## α-alumina in #167, Tc_Al, charge -2, atom: Al with 6 O at 1.91 to 1.96 Å, 2.5 Å from the defect
r2SCAN results
ground-state Bader charge of Al: 2.51 e
change in Al Bader charge relative to the perfect crystal: 0.00 e

## wurtzite aluminum nitride, Hᵢ, charge +1
r2SCAN results
QTAIM charge of a single Al atom 3.3 Å away from the defect centre: 2.40 e
QTAIM charge of a single N atom 4.1 Å away from the defect centre: -2.44 e
average partial charge from Bader analysis of 3 aluminum atoms 4.2 Å away from the defect center: 2.39 e